DFT results

Within r2SCAN+rVV10, pyroxene-type BiGaO3(100) on cubic Cs2PtCl6(100) is found to have a work of separation W$_{sep}$ of 0.22 J m-2, a shortest nearest-neighbour distance across the interface of 2.89 Å and a potential step due to the interface dipole of -0.03 eV.